Computed values

rhombohedral Hg2AsF [R3m, no. 160], under 2 GPa pressure by PBE => cell length a 4.450 Å, lattice parameter c 17.21 Å, density ρ 8.357 g/cm³, nearest-neighbor distance averaged over all atoms 2.524 Å
tetragonal ordered BaSe0.5S0.5 [P4/mmm, no. 123], under biaxial strain of +3.6% in the (001) plane by PBEsol => cell length a 4.733 Å, lattice parameter c 6.396 Å, density ρ 4.470 g/cm³, nearest-neighbor distance averaged over all atoms 3.198 Å, shortest S–X distance (X in the first shell) 3.198 Å, maximum first-shell bond length around sulfur 3.347 Å
Ge3SiO8 [C2/m] by PBEsol => cell length a 8.709 Å, b-axis length 5.667 Å, lattice parameter c 4.370 Å, density ρ 5.759 g/cm³, nearest-neighbor distance averaged over all atoms 1.824 Å, β angle of the conventional unit cell 90.20 °
ScAlAs2 [P4/mmm] by PBEsol => cell length a 3.763 Å, lattice parameter c 5.449 Å, density ρ 4.774 g/cm³, nearest-neighbor distance averaged over all atoms 2.661 Å, minimum distance from Al to any other atom 2.661 Å
monoclinic Sc4InAl3N8 [C2/m, no. 12], uniaxial [100] strain of -0.5% by PBE => cell length a 13.61 Å, b-axis length 3.082 Å, lattice parameter c 10.29 Å, density ρ 4.791 g/cm³, nearest-neighbor distance averaged over all atoms 2.128 Å, shortest Al–X distance (X in the first shell) 2.064 Å
tetragonal Pb3Zr2S7 [I4/mmm, no. 139] by PBEsol => cell length a 4.944 Å, lattice parameter c 24.03 Å, density ρ 5.814 g/cm³, nearest-neighbor distance averaged over all atoms 2.599 Å
monoclinic Gd2Ni3GeSi [P21/c, no. 14] by PBE+U => cell length a 6.728 Å, b-axis length 6.101 Å, lattice parameter c 12.12 Å, β angle of the conventional unit cell 90.60 °
rhombohedral KLiTa2O6 [R3, no. 146], under 9 GPa pressure by PBEsol => cell length a 5.370 Å, lattice parameter c 13.63 Å, density ρ 7.374 g/cm³, nearest-neighbor distance averaged over all atoms 2.013 Å, shortest Ta–X distance (X in the first shell) 1.920 Å, maximum first-shell bond length around tantalum 2.019 Å
hexagonal TaWS4 [P-6m2, no. 187] by r2SCAN+D3(BJ) => cell length a 3.245 Å, lattice parameter c 12.29 Å, density ρ 7.303 g/cm³, nearest-neighbor distance averaged over all atoms 2.435 Å, shortest S–X distance (X in the first shell) 2.421 Å, maximum first-shell bond length around sulfur 2.448 Å
hexagonal BaCu [P63/mmc, no. 194], under biaxial strain of +1.2% in the (11-20) plane by PBE => cell length a 4.529 Å, lattice parameter c 16.85 Å, density ρ 4.499 g/cm³, nearest-neighbor distance averaged over all atoms 2.964 Å, shortest Ba–X distance (X in the first shell) 3.334 Å, maximum first-shell bond length around barium 3.365 Å [expt.: unstrained BaCu (P63/mmc): a = 4.499, c = 16.25 Å]
TaNb3C2N2 [Pmm2], +0.5% biaxial strain in the (001) plane by r2SCAN => cell length a 2.877 Å, b-axis length 6.048 Å, lattice parameter c 5.174 Å, density ρ 9.439 g/cm³, nearest-neighbor distance averaged over all atoms 2.245 Å, shortest Nb–X distance (X in the first shell) 2.236 Å
cubic ordered CsI0.75Br0.25 [Im-3m, no. 229], under 1.5 GPa pressure by PBE => cell length a 8.890 Å, density ρ 4.690 g/cm³, nearest-neighbor distance averaged over all atoms 3.850 Å, shortest Br–X distance (X in the first shell) 3.850 Å, maximum first-shell bond length around bromine 3.850 Å, ΔV/V_0 -10.40 %
β-tridymite SiO2 [P63/mmc] by PBE => cell length a 5.279 Å, lattice parameter c 8.616 Å, density ρ 1.919 g/cm³, nearest-neighbor distance averaged over all atoms 1.616 Å, shortest Si–X distance (X in the first shell) 1.616 Å, maximum first-shell bond length around silicon 1.616 Å [expt.: a = 5.03, c = 8.22 Å (high-tridymite, hexagonal), density = 2.2 g/cm³ (high tridymite, high-temperature form)]
hexagonal SrFe2Al9 [P6/mmm, no. 191] by PBE => cell length a 7.985 Å, lattice parameter c 3.874 Å
cubic MgAg2In [Fm-3m, no. 225], uniaxial [111] strain of -1.5% by PBE => cell length a 6.750 Å, density ρ 7.666 g/cm³, nearest-neighbor distance averaged over all atoms 2.885 Å, shortest Ag–X distance (X in the first shell) 2.882 Å, maximum first-shell bond length around silver 2.936 Å, strain averaged over the two transverse directions 0.312 %
tetragonal Sr3HfTi2O9 [P4/mmm, no. 123], under 2.5 GPa pressure by PBEsol => cell length a 3.963 Å, lattice parameter c 11.79 Å, density ρ 6.107 g/cm³, nearest-neighbor distance averaged over all atoms 2.111 Å, shortest O–X distance (X in the first shell) 1.908 Å, maximum first-shell bond length around oxygen 2.066 Å